DFT results

When ordered SnGe1.5Si0.5N4 (No. 6) is calculated with PBE0@PBE, the theoretical electronic band gap is 3.1 eV. When ScPb2NbO6 (Pmm2) (-3% biaxial strain in the (010) plane, other dimensions held) is calculated with DFT-PBEsol (remark: doubtful), the electron effective mass m* is 0.76 m0. We ran DFT-r2SCAN on ScVNb2O8 (No. 21) and found that its theoretical electronic band gap is 0.0 eV. When YSi2VO8 (I-4m2) (on the lattice of InSi2VO8) is calculated with PBEsol0, the theoretical electronic band gap is 3.0 eV.